DFT results

Task: estimate the PBEsol on HSE06 geometries result for the complex formed by a single vacancy and a substitutional O dopant (V_C–O_C) in diamond (carbon) (charge -2, spin 1, about Cs symmetry, nucleus: C with 4 C at 1.54 to 1.55 Å, 2.43 Å from the atom with the most spin, mean of 2 alike).
Answer: isotropic ¹³C hyperfine coupling a 14.8 MHz, axial ¹³C hyperfine coupling b (A∥ = a + 2b) 1.80 MHz and net spin on the atom (in its Voronoi cell) 0.029 electrons

Task: estimate the unimolecular rate theory on ωB97M-V//PBE0-D3(BJ) result for gaseous AlBrI2 (10 Pa in a N₂ background of 100 Pa) (remark: this method missed its lab check on main-group rates).
Answer: log10 of an upper bound on the total one-step unimolecular decomposition rate in s⁻¹ (100 °C) -30.4, log10 of an upper bound on the total one-step unimolecular decomposition rate in s⁻¹ (200 °C) -21.4, log10 of an upper bound on the total one-step unimolecular decomposition rate in s⁻¹ (300 °C) -15.6 and log10 of an upper bound on the total one-step unimolecular decomposition rate in s⁻¹ (400 °C) -11.6

Task: estimate the transition-state theory on HSE06-D3(BJ)//r2SCAN+rVV10 with a ωB97M-V cluster correction result for the etch step (*O)2SiF2 + Cl2(g) → (*O)SiClF2 + *OCl (Cl2 breaking the Si-O back bond; once the site has reacted with 1 HF) on amorphous SiO₂ with a free OH density of 1.4 nm⁻² (central Si with r(Si–F) = 1.58, 1.58 Å and r(Si–O) = 1.59, 1.60 Å before reaction, scissile bond 1.59 Å, A_cell = 1.45 nm²) (remark: r2SCAN+rVV10 missed its lab check on barriers; a lower path may exist; one patch of a glass that a learned potential made; one site of one small amorphous model; the surface is metastable, as it has a lower form).
Answer: log10 of the rate of crossing the barrier in s⁻¹ (from the gas at 1 Torr, per free site, 25 °C) -53.6, log10 of the rate of crossing the barrier in s⁻¹ (from the gas at 1 Torr, per free site, 250 °C) -29.7, log10 of the rate of crossing the barrier in s⁻¹ (from the gas at 1 Torr, per free site, 600 °C) -16.9, log10 of the rate constant of crossing the barrier in s⁻¹ (from the adsorbed state, 25 °C) -49.8, log10 of the rate constant of crossing the barrier in s⁻¹ (from the adsorbed state, 250 °C) -23.5 and log10 of the rate constant of crossing the barrier in s⁻¹ (from the adsorbed state, 600 °C) -9.4

Task: estimate the r2SCAN ΔSCF on r2SCAN+rVV10 geometries result for a Nb atom (bonded to 5 N) of gaseous pentakis(dimethylamido)niobium (Nb(NMe2)5) (free gas-phase molecule) (remark: its lab check passed, but lacked some of these elements; less sure for a transition metal in a compound).
Answer: core-level Nb 3d5/2 binding-energy shift (relative to Nb bonded to 5 Cl in gaseous NbCl5) -4.56 eV, initial-state part of the Nb 3d5/2 shift (relative to Nb bonded to 5 Cl in gaseous NbCl5) -4.06 eV and final-state (screening) part of the Nb 3d5/2 shift (relative to Nb bonded to 5 Cl in gaseous NbCl5) -0.50 eV

Task: estimate the B3LYP-D4/C-PCM result for the wet-etch step in which HF in water breaks the Si-O bond of the SiO₂ cluster model SiF₃-OSiH₃ (microsolvated by 3 extra waters, 1 mol/L etchant, associative route) (remark: this method missed its lab check).
Answer: Gibbs energy rise at 25 °C (between the two points that set ωB97M-V's barrier) 35.5 kJ/mol

Q: What does B2GP-PLYP-D3(BJ)//ωB97X-D3(BJ) give for gaseous InMeF2 (name: difluoro(methyl)indium) (remark: not checked against measurements)?
A: The vertical ionization energy is 11.70 eV, the adiabatic ionization energy is 10.53 eV, the vertical electron affinity is 0.30 eV, the adiabatic electron affinity is 1.39 eV and the anion vertical detachment energy is 2.36 eV.

Q: What does r2SCAN meta-GGA give for an O atom (neighbours Ga at 1.86 Å (which has 5 O), In at 2.14 Å (5 O), In at 2.17 Å (4 O); 3.58 Å from the defect) at an O vacancy holding one H (charge 0; as H on metal; the missing O was bonded to 1 In, 1 Ga and 1 Zn; nearest metals Ga at 1.8 Å, In at 2.0 Å, Zn at 2.5 Å, Zn at 2.8 Å and Ga at 3.6 Å) in InGaZnO₄ in the amorphous phase (remark: a learned potential made the glass; it may ionize in a larger cell; this form is never the stable one in HSE06)?
A: The net s spin on the atom (in its PAW sphere) is 0.008 electrons and the net p spin on the atom (in its PAW sphere) is 0.056 electrons.

Task: estimate the r2SCAN+rVV10+SOC result for vacancy–impurity complex C_B–V_N in 2D h-BN (free-standing monolayer) (remark: such values missed their lab check).
Answer: transition level above valence band (+2/+1) -1.16 eV, transition level relative to the vacuum level (+2/+1) -7.20 eV, transition level above valence band (+1/0) 1.22 eV, transition level relative to the vacuum level (+1/0) -4.82 eV, transition level above valence band (0/-1) 4.61 eV and transition level relative to the vacuum level (0/-1) -1.43 eV

Task: estimate the r2SCAN ΔSCF result for the complex formed by the O self-interstitial and the O self-interstitial (Oᵢ–Oᵢ) in baddeleyite-type hafnium oxide (charge +2, atom: Hf with 8 O at 2.05 to 2.29 Å, 2.3 Å from the defect) (remark: such values missed their lab check, which had only other elements; the frozen core may make Hf's shifts 10 to 20% too large).
Answer: core-level Hf 4f binding-energy shift (relative to the perfect crystal) 0.75 eV, initial-state part of the Hf 4f shift (relative to the perfect crystal) 0.77 eV and final-state (screening) part of the Hf 4f shift (relative to the perfect crystal) -0.02 eV

Q: What does B3LYP-D4/C-PCM give for the second transition state in the aqueous cleavage of the Si-N bond of Si(NH2)(OH)2-NHSiH3 (a cluster model of silicon nitride) by water (3 further explicit waters, in pure water, associative path; at this point: H transfer)?
A: The Si-N distance (bond to the leaving group) is 1.897 Å and the magnitude of the imaginary frequency is 981 cm-1.

Q: What does ωB97M-V/C-PCM//B3LYP-D4 give for the aqueous cleavage of the Si-C bond of SiF3-CH2SiH3 (a cluster model of SiC or SiCO) by OH⁻ (3 further explicit waters, etchant at 1 mol/L, associative path) (remark: this method missed its lab check; no saddle was found, so a constrained structure stands in for it)?
A: The Gibbs energy of the first transition state relative to the separated reactants (Si-O forms and H transfer, 25 °C) is 39.9 kJ/mol.

Task: estimate the optB88-vdW//rev-vdW-DF2 result for MoO(C₆H₆)(ads) → Mo(C₆H₆)(ads) + O(ads) on the Mo(321) surface (remark: this method puts whole depositions too far uphill).
Answer: reaction energy (each species adsorbed separately) 0.24 eV

Q: What does rev-vdW-DF2 give for NH₂(ads) on Ir(111) (1.9 CH3C5H4/nm² preadsorbed) (slab cell with a surface area of 1.61 nm²) (remark: this method missed its lab check on clean surfaces; the clean surface's cell may differ in width)?
A: The change in adsorption energy from the clean surface (positive if weaker) is 0.31 eV.

Task: estimate the ωB97M-V//ωB97X-D3(BJ) result for the fragmentation of gaseous As(NH₂)₃ into As(NH₂)₂ and NH₂⁻ upon electron capture (remark: not checked against measurements).
Answer: thermochemical threshold energy at 0 K 2.32 eV

Q: What does rev-vdW-DF2//r2SCAN+rVV10 give for the reaction O-H* + Hf(NMe2)4 → O-Hf(NMe2)3* + HNMe2 (Hf(NMe2)4 = tetrakis(dimethylamido)hafnium) at a full inhibitor layer of trimethoxy(propyl)silane (bound by Si(nPr)(OMe)3 + H* → SiC5H13O2* + CH4O; 2.0 per nm²) on a-TiO₂ with an OH site density of 4.1 sites/nm² (in-plane cell area 1.46 nm²) (remark: not checked against measurements; one patch of a glass that a learned potential made; other bonds change too)?
A: The reaction energy (from the separated reactants to the adsorbed products) is -1.48 eV and the reaction energy (from the separated reactants to the separated products) is -0.76 eV.

Task: estimate the r2SCAN+rVV10 result for Ga/Nb co-substituted Pca2₁ Hf₀.₅Zr₀.₅O₂ (Ga on 12.5% of cation sites, Nb on 12.5% of cation sites) (0 GPa, Hf₁₂Zr₁₂Ga₄Nb₄O₆₄ quasirandom supercell, single configuration).
Answer: effective coordination number of Nb 6.1, mean bond length of Nb 2.026 Å, effective coordination number of O 3.2 and mean bond length of O 2.094 Å

Task: estimate the B2GP-PLYP-D3(BJ)//ωB97X-D3(BJ) result for the gas-phase DEA reaction e⁻ + RhO → Rh⁻ + O (remark: not checked against measurements; an atom's spin-orbit lowering may be too small).
Answer: thermochemical threshold energy at 0 K 3.29 eV

Task: estimate the DFT (PBEsol) result for decohesion at a (0001) layer of lithium atoms substituting for cobalt in cobalt (P6₃/mmc, No. 194) (1 Li per 4 primitive in-plane unit cells (planar density 4.78 × 10¹⁴ cm⁻²), electrically neutral cell, fracture plane between layers initially 1.98 Å apart) (remark: not checked against measurements).
Answer: relaxed work of separation (both faces together) 4.37 J/m²

Task: estimate the r2SCAN + Boltzmann transport result for CrB-type nickel monoboride (remark: this method missed its lab check).
Answer: electron mean free path at 295 K, as ρλ over the phonon-limited resistivity (along a) 12.3 nm, electron mean free path at 295 K, as ρλ over the phonon-limited resistivity (along b) 11.6 nm, electron mean free path at 295 K, as ρλ over the phonon-limited resistivity (along c) 10.6 nm, current-weighted electron mean free path at 295 K (along a) 13.4 nm, current-weighted electron mean free path at 295 K (along b) 12.2 nm and current-weighted electron mean free path at 295 K (along c) 11.8 nm

Task: estimate the r2SCAN+rVV10 result for Mo-site Ir in free-standing 2H-MoTe₂ single layer (remark: such values missed their lab check).
Answer: transition level above valence band (+2/+1) -0.33 eV, transition level below conduction band (+2/+1) 1.50 eV, transition level relative to the vacuum level (+2/+1) -5.40 eV, transition level above valence band (+1/0) 0.29 eV, transition level below conduction band (+1/0) 0.88 eV and transition level relative to the vacuum level (+1/0) -4.78 eV

Task: estimate the HSE06 (partly with r2SCAN force constants) + T-matrix and Boltzmann transport result for a Ga-for-Al substitution (Ga_Al) in alpha-alumina (charge state 0, defect concentration 1×10²⁰ cm⁻³, orientational average) (remark: the same calculation in r2SCAN missed its lab check).
Answer: lattice thermal conductivity at 300 K (free paths limited by boundaries to 20 nm) 11.7 W/(m K), lattice thermal conductivity at 300 K (free paths limited by boundaries to 100 nm) 18.6 W/(m K) and lattice thermal conductivity at 300 K (free paths limited by boundaries to 1000 nm) 27.0 W/(m K)

Q: What does harmonic transition-state theory on RPBE//rev-vdW-DF2 give for the reaction Ru(Cp)* + O* → Ru(cyclo[CCHCHCHCH])* + OH* on Ru(10-11)?
A: The log10 of the forward rate constant in s⁻¹ (200 °C, per site at unit coverages) is -6.9, the log10 of the forward rate constant in s⁻¹ (300 °C, per site at unit coverages) is -3.6, the log10 of the forward rate constant in s⁻¹ (400 °C, per site at unit coverages) is -1.2 and the log10 of the backward rate constant in s⁻¹ (300 °C, per site at unit coverages) is 6.4.

Task: estimate the LAK on r2SCAN geometries result for an O atom (bonded to 4 In; 3.32 Å from the defect) at interstitial H (charge +1; as a hydroxyl; nearest metals Ga at 2.5 Å, Ga at 2.7 Å, In at 2.7 Å, In at 2.7 Å and Ga at 2.8 Å) in non-crystalline In-Ga oxide of metal composition In:Ga = 1:1 (remark: such values missed their lab check; a learned potential made the glass).
Answer: quadrupole coupling C_Q of ¹⁷O 1.61 MHz

Task: estimate the r2SCAN meta-GGA result for Ti-for-Si substitution at the (131) twin boundary of C54-TiSi₂ (solute coverage 1.37 nm⁻², axes a < b < c) (remark: not checked against measurements).
Answer: segregation energy from the same sort of site in bulk TiSi2 (negative if bound) (most stable site) -0.99 eV

Q: What does transition-state theory with Eckart tunneling on ωB97M-V//ωB97X-D3(BJ) give for the gas-phase abstraction Ru(cymene)(chd) + OH → Ru(cyclo[C(CH(CH3)2)CHCHC(CH2)CHCH])(chd) + H2O (chd: 1,3-cyclohexadiene, cymene: p-cymene) (remark: not checked against measurements; overstated, as the saddle lies below the reactants)?
A: The log10 of the rate constant in cm³ molecule⁻¹ s⁻¹ (100 °C, high-pressure limit) is -9.3, the log10 of the rate constant in cm³ molecule⁻¹ s⁻¹ (200 °C, high-pressure limit) is -9.3, the log10 of the rate constant in cm³ molecule⁻¹ s⁻¹ (300 °C, high-pressure limit) is -9.6 and the log10 of the rate constant in cm³ molecule⁻¹ s⁻¹ (400 °C, high-pressure limit) is -10.0.

Q: What does HSE06 hybrid DFT give for an N atom (bonded to 3 Si at 1.71 to 1.74 Å; 4.6 Å from the defect's centre; 1.8 Å into the amorphous Si3N4 from the interface) at an O vacancy (charge 0; 1.4 Å into the amorphous SiO2 from the interface) in a stack of SiO₂ over Si₃N₄ (remark: one small model of the interface; atoms move off their sites)?
A: The intrinsic-atomic-orbital (IAO) charge of N (ground state) is -1.14 e.

Task: estimate the r2SCAN meta-GGA result for C at the Cu(111)/TaN(0001) coincidence interface with N-terminated WC-type TaN (most energetically favourable site, 1 impurity atom per 0.66 nm², cell matching 4:3, misorientation 30°, strain on TaN -0.6%/-0.6%) (remark: an idealized interface, with no sites tried inside the TaN).
Answer: shortest C-N distance from the solute 1.29 Å, Bader charge of the C solute 0.24 e and Voronoi volume of the C solute 9.3 Å³

Q: What does r2SCAN+rVV10 give for the reaction F* + H* → HF(g) (recombinative desorption) at the two atoms of one dimer (Si-F and Ge-H) on otherwise clean Si(001)-2×1 (A_cell = 2.36 nm²)?
A: The change in the cell's outward dipole (at the transition state, from the surface before the step) is 0.12 e Å, the Hirshfeld charge of the reacting Si atom (at the transition state) is 0.13 e, the Hirshfeld charge of the reacting Ge atom (at the transition state) is -0.08 e, the Hirshfeld charge of the reacting F atom (at the transition state) is -0.09 e, the Hirshfeld charge of the reacting H atom (at the transition state) is 0.10 e and the change in the cell's outward dipole (after the step, with any gaseous product gone, from the surface before the step) is 0.06 e Å.

Q: What does r2SCAN ΔSCF give for a Zn atom (neighbours O at 1.96, 2.04, 2.07, 2.07 and 2.39 Å; nearest metal In at 2.97 Å; 2.18 Å from the defect) at interstitial H (charge +1; as a hydroxyl; nearest metals Zn at 2.2 Å, In at 2.5 Å, In at 2.6 Å, In at 2.7 Å and In at 2.9 Å) in amorphous In-Ga-Zn-O (In:Ga:Zn = 10:1:1) (remark: not checked against measurements; a learned potential made the glass; without the cell's charged background, about 0.2 eV higher per unit of positive charge)?
A: The core-level Zn 2p binding-energy shift (relative to its element's mean in the defect-free film) is 0.15 eV.

Task: estimate the ωB97M(2)//PBE0-D3(BJ) result for the gas-phase reaction PH2(NEtMe) → PH3 + MeN=CHMe (remark: not checked against measurements).
Answer: activation enthalpy at 298 K (one step) 338.9 kJ/mol

Task: estimate the rev-vdW-DF2 result for rock-salt scandium phosphide (Fm3̄m, No. 225).
Answer: highest phonon frequency, without LO-TO splitting 335 cm-1, zero-point energy 0.046 eV/atom and vibrational entropy at 298 K per mole of formula units 47.0 J/(mol K)

Q: What does LAK on r2SCAN geometries give for Ga-doped ZnO (P63mc, 1.39% of Zn sites substituted, 5.9×10²⁰ cm⁻³) (without spin-orbit coupling, periodic arrangement of neutral dopant atoms, undoped bulk r2SCAN cell dimensions) (remark: the same calculation in HSE06 missed its lab check)?
A: The calculated change in the band gap on doping (between the host-like band edges) is -0.022 eV.